Computed values

Calculations on a defect pair of an O dopant on a C site and interstitial O in 4H-SiC (4H polytype, charge +1, spin 1/2, on the hexagonal site of C, about Cs symmetry, nucleus: Si with 4 C at 1.87 to 1.89 Å, 2.98 Å from the atom with the most spin) with DD-PBE0 on HSE06 geometries (remark: this charge is never the stable one) yield a local spin population from Voronoi analysis of 0.030 electrons.
Calculations on the gas-phase dissociation RuO2H2 → RuO2H + H with ωB97M-V//ωB97X-D3(BJ) (remark: not checked against measurements) yield a BDE at 0 K of 2.95 eV.